Pt3CoGeSi3 (space group Pm, No. 6) by DFT (PBE) => mean distance from the Co site to its 10 nearest neighbours 2.605 Å